Simulation summary

| compound | symmetry | measured | functional | remark | result |
|---|---|---|---|---|---|
| Cs2VAs2 | Ibam | - | DFT-HSE06 | - | calculated direct band gap 0.76 eV |
| GaCu$_{4}$La | F-43m, #216 | - | DFT-r2SCAN | - | calculated direct band gap 0.72 eV |
| SrIn4S7 | Pmmn | - | DFT-HSE06 | - | calculated direct band gap 2.83 eV; calculated energy gap including spin-orbit interaction 2.46 eV |
| TaScS$_{4}$ | C2/m, #12 | - | r2SCAN+rVV10 | - | calculated direct band gap 0.24 eV; calculated energy gap including spin-orbit interaction 0.21 eV |
| Dy$_{2}$Mo$_{3}$O$_{10}$(SeO$_{3}$)$_{2}$·H$_{2}$O | P2$_{1}$/m, #11 | - | DFT-HSE06 | 4f levels left out | calculated direct band gap 2.69 eV |
| V$_{2}$TiLi$_{2}$S$_{6}$ | C2/m, #12 | - | DFT-HSE06 | - | calculated direct band gap 0.96 eV |
| C$_{20}$H$_{19}$ClN$_{2}$O | P1, #1 | - | r2SCAN+rVV10 | - | calculated direct band gap 3.34 eV |
| C$_{12}$H$_{12}$Eu$_{2}$O$_{16}$ | P-1, #2 | - | DFT-HSE06 | - | calculated direct band gap 2.83 eV |
| RuCaKCl$_{6}$ | P-31c, #163 | - | r2SCAN+rVV10 | - | calculated direct band gap 0.67 eV |
| C$_{11}$H$_{12}$N$_{2}$O$_{9}$ | P-1, #2 | - | DFT-HSE06 | - | calculated direct band gap 3.35 eV; calculated energy gap including spin-orbit interaction 3.35 eV |
| Mg$_{2}$PoS | I-42d, #122 | - | DFT-HSE06 | - | calculated direct band gap 2.40 eV; calculated energy gap including spin-orbit interaction 1.97 eV; calculated smallest same-k valence-to-conduction gap with SOC 1.97 eV |
| ZnCaCsF$_{6}$ | C2/m, #12 | - | DFT-HSE06 | - | calculated direct band gap 0.69 eV |
| BaP$_{2}$ | P2$_{1}$/c, #14 | - | DFT-HSE06 | - | calculated direct band gap 1.12 eV; calculated energy gap including spin-orbit interaction 1.12 eV |
| Ge4TeSe3 | R3m | - | DFT-HSE06 | - | calculated direct band gap 0.38 eV; calculated energy gap including spin-orbit interaction 0.23 eV; calculated smallest same-k valence-to-conduction gap with SOC 0.29 eV |
| C$_{34}$H$_{22}$N$_{6}$O$_{14}$Zn$_{4}$ | P-1, #2 | - | DFT-HSE06 | - | calculated direct band gap 4.18 eV; calculated energy gap including spin-orbit interaction 4.17 eV |
| Bi$_{3}$O$_{2}$Se$_{3}$ | I4/mmm, #139 | - | DFT-HSE06 | - | calculated direct band gap 0.91 eV; calculated energy gap including spin-orbit interaction 0.38 eV; calculated smallest same-k valence-to-conduction gap with SOC 0.38 eV |
| C$_{4}$H$_{12}$FNO$_{4}$Os | Aem2, #39 | - | r2SCAN+rVV10 | - | calculated direct band gap 3.09 eV; calculated energy gap including spin-orbit interaction 2.97 eV |
| Ca$_{2}$(BO$_{3}$)(OH)·H$_{2}$O | P1, #1 | - | DFT-HSE06 | - | calculated direct band gap 6.28 eV; calculated energy gap including spin-orbit interaction 5.96 eV |
| BaEr2NiO5 | Immm | - | DFT-HSE06 | 4f levels left out | calculated direct band gap 4.12 eV |
| Cu$_{2}$GdLaO$_{2}$Se$_{2}$ | P4mm, #99 | - | DFT-HSE06 | - | calculated direct band gap 2.43 eV |
| YHBr$_{3}$ | P2/c, #13 | - | DFT-HSE06 | - | calculated direct band gap 5.11 eV; calculated energy gap including spin-orbit interaction 5.03 eV |
| Rb3CuMg2Cl9 | C2/m | - | DFT-HSE06 | - | calculated direct band gap 2.33 eV |
| TaNa$_{3}$Se$_{2}$S$_{2}$ | Fmm2, #42 | - | DFT-HSE06 | - | calculated direct band gap 2.68 eV; calculated energy gap including spin-orbit interaction 2.65 eV; calculated smallest same-k valence-to-conduction gap with SOC 2.65 eV |
| zircon-type gadolinium vanadate | - | - | DFT-HSE06 | - | calculated direct band gap 4.52 eV |
| orthorhombic perovskite yttrium scandate | - | YScO3 (phase not stated): band gap = 5.8 eV (film, co-sputtered on Ge) | GW (G0W0@r2SCAN) | - | calculated direct band gap 7.16 eV; Z(VBM) 0.77; quasiparticle renormalization factor Z at the CBM 0.80; calculated energy gap including spin-orbit interaction 7.12 eV; calculated smallest same-k valence-to-conduction gap with SOC 7.15 eV |
| Sb$_{2}$SeSI$_{2}$ | Pm, #6 | - | DFT-HSE06 | - | calculated direct band gap 1.78 eV; calculated energy gap including spin-orbit interaction 1.59 eV; calculated smallest same-k valence-to-conduction gap with SOC 1.63 eV |
| Sr7CaPt2O12 | R32 | - | DFT-HSE06 | - | calculated direct band gap 4.04 eV; calculated energy gap including spin-orbit interaction 4.03 eV; calculated smallest same-k valence-to-conduction gap with SOC 4.03 eV |
| NiPd3S4 | P42/m | - | DFT-HSE06 | - | calculated direct band gap 1.36 eV; calculated energy gap including spin-orbit interaction 1.05 eV |
| C$_{4}$S$_{3}$Cl$_{4}$ | P-1, #2 | - | DFT-HSE06 | - | calculated direct band gap 3.03 eV; calculated energy gap including spin-orbit interaction 2.92 eV |
| Ca$_{3}$P$_{2}$S$_{8}$ | P-3m1, #164 | - | DFT-HSE06 | - | calculated direct band gap 2.41 eV; calculated energy gap including spin-orbit interaction 2.39 eV |
| La$_{3}$SiN$_{4}$F | Pnma, #62 | - | DFT-HSE06 | - | calculated direct band gap 3.14 eV; calculated energy gap including spin-orbit interaction 3.03 eV |
| Tl3B3S10 | P-1 | - | DFT-HSE06 | - | calculated direct band gap 2.80 eV; calculated energy gap including spin-orbit interaction 2.58 eV; calculated smallest same-k valence-to-conduction gap with SOC 2.66 eV |